First-principles data

Q: What does HSE give for an In dangling bond (backed by two P and one O) with Si in place of the In near the interface of Al2O3 on In-terminated InP(001) (interface 1 (cation-terminated upper (001) face of InP under Al$_{2}$O$_{3}$), 0.4 Å into InP) (remark: one site in one model)?
A: The net spin moment, q = +1 is 1 μB, the shortest bond length of the Si atom, to O, charge state +1 is 1.653 Å, the q$_{IAO}$(Si), charge state +1 is 0.76 e and the largest Hirshfeld atomic magnetic moment, on Si, in charge state +1 is 0.52 μB.

Task: estimate the GGA-PBEsol result for the band of the symmetric Mo-F stretch of F bonded to Mo (one mode per cell) at the reacting site after the step MoF6 → MoF5* + F* on bare monoclinic HfO2(-111) (1.3 nm² cell) (remark: not checked against measurements; other bonds also changed, which the equation doesn't show; the product may have lower forms).
Answer: infrared band strength per cell for out-of-plane polarisation 67 km/mol

Q: What does HSE06 on r²SCAN geometries give for an In atom (bonded to 5 O; 3.14 Å from the defect) at an O vacancy (charge 0; the missing O was bonded to 3 In; nearest metals In at 1.7 Å, In at 2.1 Å, In at 2.5 Å, In at 3.1 Å and In at 3.1 Å) in amorphous In-Ga-Zn oxide (In:Ga:Zn = 4:1:1) (remark: such values missed their lab check, which had only other elements; a learned potential made the glass; it may ionize in a larger cell)?
A: The ¹¹⁵In NMR quadrupolar coupling parameter C_Q is -297 MHz.

Task: estimate the HSE06 (partly with r²SCAN force constants) + T-matrix and Boltzmann transport result for In-site Fe ($\mathrm{Fe_{In}}$) in indium gallium zinc oxide [R3m] (chemically ordered model, uncharged defects at 1E20/cm³, 5 unpaired e⁻ per defect) (remark: the same calculation in r2SCAN missed its lab check; leaves out scattering by the defect's spin or reorientation; the real, disordered material conducts heat much less well).
Answer: c-axis lattice thermal conductivity κ$_{L}$ at 300 K 17.1 W/mK

Task: estimate the PBEsol with a finer k-mesh on r²SCAN+rVV10 geometries result for (001)-oriented polar orthorhombic Hf$_{0.5}$Zr$_{0.5}$O$_{2}$ (space group Pca2_1) between short-circuited (110)-oriented tungsten electrodes (8 cation planes thick, ordered alloy, bcc W strained to fit the film, abrupt single-domain model, polarization counted from cubic fluorite, with Ta in place of all the outermost cations and 1/2 O added for each outermost cation at its top interface, polarized toward the top interface) (remark: the same calculation in HSE06 missed its lab check).
Answer: electron Schottky barrier height with polarization pointing toward the interface 1.09 eV

Q: What does r²SCAN give for the H–Ga complex ($\mathrm{H_{i}}$–$\mathrm{Ga_{Mg}}$) in magnesium oxide (charge -2, C3v symmetry, local vibrational mode: the 2nd highest of 2, 2-fold degenerate)?
A: The change in harmonic wavenumber upon deuteration at the defect's H site is -460.5 cm⁻¹ and the harmonic frequency ratio r = ω(H)/ω(D) for deuterium substitution of the defect's hydrogen is 1.391.

Q: What does r²SCAN+rVV10 give for RuCp2 adsorbed on Si(100)-(2×1), with one Br on each dimer atom (not dissociated, surface concentration 0.85E14 cm-2) (remark: not checked against measurements)?
A: The E$_{slab}$+ads − E$_{slab}$ − E$_{ads}$,free is -0.63 eV.

Task: estimate the harmonic transition-state theory on r²SCAN+rVV10//rev-vdW-DF2 result for the reaction Al(C2H5)2(Cp)* → Al(C2H5)(Cp)* + C2H5* on Al-terminated RuAl(100) (remark: the same calculation in rev-vdW-DF2 missed its lab check on barriers; an adsorbate's ring lies on the surface, and has nearly left its metal).
Answer: decadic logarithm of the forward rate coefficient in s⁻¹ at 200 °C 4.1, decadic logarithm of the forward rate coefficient in s⁻¹ at 300 °C 5.7 and decadic logarithm of the forward rate coefficient in s⁻¹ at 400 °C 6.8

Task: estimate the r²SCAN+rVV10//rev-vdW-DF2 result for CH$_{2}$ adsorbed on Ru(0001) precovered with 1.3 dmbd per nm² (1.59 nm² cell, dmbd: 2,3-dimethylbutadiene) (remark: the same calculation in rev-vdW-DF2 missed its lab check on clean surfaces; the clean surface's cell may differ in width).
Answer: ΔE$_{ads}$ relative to the clean surface (positive = weaker adsorption) 0.08 eV

Q: What does PBEsol (partly with r²SCAN force constants) + T-matrix and Boltzmann transport give for C in an interstitial position ($\mathrm{C_{i}}$) in gallium phosphide (q = +1, 1 unpaired spin, without phonon-carrier scattering) (remark: the same calculation in r2SCAN missed its lab check on dopants that give free carriers; the defect's scattering is probably a little low; leaves out scattering by the defect's spin or reorientation; from a small supercell, whose images affect the defect strongly)?
A: The defect concentration for a 10% reduction in lattice thermal conductivity at 300 K is 1.4e+18 cm^-3 and the defect concentration for a 50% reduction in lattice thermal conductivity at 300 K is 2.9e+19 cm^-3.

Q: What does PBEsol ΔSCF on HSE06 geometries give for an added Sb atom (bonded to 3 N at 2.06 to 2.18 Å; 6.6 Å into the amorphous Si3N4 from the interface) at a Si dangling bond (backed by three N) with Sb in place of the Si (charge 0; 6.6 Å into the amorphous Si3N4 from the interface) in a stack of SiO2 on Si3N4 (remark: atoms' shifts narrowly missed their lab check; one small model of the interface)?
A: The Sb 3d binding energy measured from the amorphous Si$_{3}$N$_{4}$ valence-band maximum minus that of gaseous SbH$_{3}$ measured from the vacuum level is -6.74 eV.

Task: estimate the HSE06 ΔSCF on r²SCAN+rVV10 geometries result for a Si atom (in ClH2Si; bonded to 2 H and Cl, and to O of the surface) of reacted SiH2Cl2 (split into ClH3OSi (with OH from the slab, with no bond to the surface) and Cl (on Al)) on α-Al$_{2}$O$_{3}$(0001) after hydroxylation, with 5.1 OH/nm² in terminal and 5.1 OH/nm² in bridging positions (areal coverage of 0.73 per square nanometer) (remark: its lab check passed, but had no case like this; other products may be lower).
Answer: Si 2p3/2 BE (vs. E$_{vac}$ of the adsorbate-free surface, one-point calibration to experiment) 107.51 eV